Au3 Mn2 Pd7 (space group Fmmm, #69), Mn–Pd exchange defect, charge: 0 / r2SCAN / energy to exchange two nearby atoms: -0.05 eV
anticotunnite dimagnesium silicide, Mg–Si exchange defect, charge: 0 / r2SCAN / energy to exchange two nearby atoms: 2.12 eV
Pd6 Si5 (space group P2_1/m, #11), Pd–Si exchange defect, charge: 0 / r2SCAN / energy to exchange two nearby atoms: 1.27 eV
O2 Sc2 Sn1 (space group I4/mmm, #139), Sc–Sn exchange defect, charge: 0 / r2SCAN / energy to exchange two nearby atoms: 5.82 eV
FeTa3S6 (space group P6322), Fe and Ta on each other's sites, charge: 0 / r2SCAN / energy to exchange two nearby atoms: 1.89 eV
Ni3Si (space group Pm-3m), Ni and Si on each other's sites, charge: 0 / r2SCAN / energy to exchange two nearby atoms: 1.54 eV
Al1 N2 Zr3 (space group P6_3/mmc, #194), Al–Zr exchange defect, charge: 0 / r2SCAN / energy to exchange two nearby atoms: 2.55 eV
La2Cu2O5 (space group C2/c), Cu and La on each other's sites, charge: 0 / r2SCAN (remark: ends as another defect, in which an exchanged atom lies far from the site that it was given) / energy to exchange two nearby atoms: 1.60 eV
Ag1 P2 S6 Sc1 (space group P-31c, #163), Ag–Sc exchange defect, charge: 0 / r2SCAN+rVV10 / energy to exchange two nearby atoms: 0.67 eV
L21 Pd2MnIn, In–Mn exchange defect, charge: 0 / r2SCAN / energy to exchange two nearby atoms: 0.40 eV
As4 Be1 Ge2 Zn1 (space group I-4, #82), Be–Zn exchange defect, charge: 0 / r2SCAN / energy to exchange two nearby atoms: 0.01 eV
Cr1 Nb1 P1 (space group Pnma, #62), Cr–Nb exchange defect, charge: 0 / r2SCAN / energy to exchange two nearby atoms: 1.75 eV
D024 TiPd3, Pd–Ti exchange defect, charge: 0 / r2SCAN / energy to exchange two nearby atoms: 1.53 eV
Y2O2(CN2) (space group P-3m1), N and O on each other's sites, charge: 0 / r2SCAN / energy to exchange two nearby atoms: 3.19 eV
Cu1 La1 Se2 (space group P2_1/c, #14), Cu–La exchange defect, charge: 0 / r2SCAN (remark: ends as another defect, in which an exchanged atom lies far from the site that it was given) / energy to exchange two nearby atoms: 3.67 eV
As7 Bi1 Ga8 (space group F-43m, #216), As–Bi exchange defect, charge: 0 / r2SCAN / energy to exchange two nearby atoms: -0.44 eV
Ge1 In1 Se3 (space group P-31m, #162), Ge–In exchange defect, charge: 0 / r2SCAN+rVV10 / energy to exchange two nearby atoms: 1.88 eV
Hf2 Ni12 P7 (space group P-6, #174), Hf–Ni exchange defect, charge: 0 / r2SCAN / energy to exchange two nearby atoms: 1.75 eV
Bi2 Se1 (space group P-3m1, #164), Bi–Se exchange defect, charge: 0 / r2SCAN+rVV10 / energy to exchange two nearby atoms: -0.23 eV
Co1 Mg14 Mn1 O16 (space group P4/mmm, #123), Mg–Mn exchange defect, charge: 0 / r2SCAN+U / energy to exchange two nearby atoms: -0.08 eV
Cr3Si-type Mo3Al, Al–Mo exchange defect, charge: 0 / r2SCAN / energy to exchange two nearby atoms: 2.48 eV
ordered AlSb0.5As0.5 (space group I-42d, #122), As–Sb exchange defect, charge: 0 / r2SCAN+rVV10 / energy to exchange two nearby atoms: 0.15 eV
ZrRu3C (space group Pm-3m), Ru and Zr on each other's sites, charge: 0 / r2SCAN / energy to exchange two nearby atoms: 4.94 eV
ordered Mg0.75Zn0.25Se (space group P-43m, #215), Mg–Zn exchange defect, charge: 0 / r2SCAN+rVV10 / energy to exchange two nearby atoms: -0.05 eV
Pb7SnTe8 (space group Fm-3m), Pb and Sn on each other's sites, charge: 0 / r2SCAN+rVV10 / energy to exchange two nearby atoms: 0.00 eV
Y2Pt (space group Pnma), Pt and Y on each other's sites, charge: 0 / r2SCAN / energy to exchange two nearby atoms: 3.52 eV
gamma-trizinc bis(orthophosphate), O–P exchange defect, charge: 0 / r2SCAN (remark: ends as another defect, in which an exchanged atom lies far from the site that it was given) / energy to exchange two nearby atoms: 11.97 eV
As2 Ba1 In2 (space group P2/m, #10), Ba–In exchange defect, charge: 0 / r2SCAN+rVV10 (remark: ends as another defect, in which an exchanged atom lies far from the site that it was given) / energy to exchange two nearby atoms: 1.19 eV
Heusler-type trimanganese silicide, Mn–Si exchange defect, charge: 0 / r2SCAN / energy to exchange two nearby atoms: 1.42 eV
chalcopyrite cadmium silicon diarsenide, Cd–Si exchange defect, charge: 0 / r2SCAN / energy to exchange two nearby atoms: 1.82 eV
ordered Ge0.5Si0.5O2 (space group P3_121, #152), Ge–Si exchange defect, charge: 0 / r2SCAN / energy to exchange two nearby atoms: -0.03 eV
rock-salt SrO (space group Fm-3m), O and Sr on each other's sites, charge: 0 / r2SCAN (remark: ends as another defect, in which an exchanged atom lies far from the site that it was given) / energy to exchange two nearby atoms: 15.06 eV